When a (11$\bar{2}$0)-oriented surface of HgCd$_{4}$Te$_{5}$ in R3m (outermost layer HgCd$_{4}$Te$_{5}$, subsurface HgCd$_{4}$Te$_{5}$) is calculated with r²SCAN+rVV10, the surface formation energy is 0.35 J/m2. We ran r²SCAN on a neutral Ti-site vacancy ($\mathrm{V_{Ti}}$) in Ti$_{2}$CN in P4/mmm (Wyckoff position 1a at (0, 0, 0), Ti-rich limit) and found that its ΔE$_{f}$ is 4.97 eV. We ran r²SCAN on a configurationally random alloy of Co$_{2}$Fe$_{0.5}$Ti$_{0.5}$Ga in Fm$\bar{3}$m and found that its ΔH$_{mix}$ is 24.0 meV atom⁻¹, its enthalpic interaction parameter is 0.384 eV per shared site, its mass density is 8.43 g/cm³ and its unit-cell volume increase over the Vegard value is -0.5 %. We ran r²SCAN on a (100)-oriented surface of Li$_{3}$Au in Fm$\bar{3}$m (outermost layer a half-occupied layer of Li, subsurface LiAu) and found that its tensile surface stress τ averaged over in-plane directions is 1.0 N/m. When P incorporated on the Si sublattice ($\mathrm{P_{Si}}$) in Ba$_{2}$Si$_{5}$N$_{8}$ in Pmn2$_{1}$ (2a position (0, 0.95, 0.69), optimal growth conditions for forming this defect) is calculated with r²SCAN with HSE06 band edges, the defect formation energy at mid-gap is -0.13 eV. When a (110)-oriented surface of NiMoO$_{4}$ in Cmcm (outermost layer O, subsurface Mo and 3 O, from the bulk band edges) is calculated with HSE06, the CBM depth below vacuum is 5.85 eV. We ran r²SCAN on the La-H pair ($\mathrm{La_{Ca}}$–$\mathrm{H_{i}}$) in fluorite CaF$_{2}$ (remark: La_Ca–H_i(+2) is lower with its parts further apart) and found that its metastable (2+/+) defect level above the top of the valence band is 3.75 eV. When a (001)-oriented surface of Bi$_{3}$PS$_{3}$ in P2$_{1}$/m (outermost layer Bi, subsurface 2 S, from the bulk band edges) is calculated with r²SCAN+rVV10, the ionization potential is 5.06 eV.